Simulation summary

Compound  Space group  Case  Functional  Result
rhombohedral FeCl₃  R3̄c  transition: Néel  r²SCAN+U+rVV10 fit to orders, mean field  mean-field T_N from exchange constants fitted to magnetic orderings 477 K
rhombohedral Fe₃CrO₆  R32  transition: Néel  r²SCAN+U fit to orders  mean-field T_N from exchange constants fitted to magnetic orderings 803 K; Weiss temperature θ from a fit to spin-configuration energies -861 K; magnon bandwidth from energy mapping 99 meV; magnon velocity from energy mapping 27.8 km s⁻¹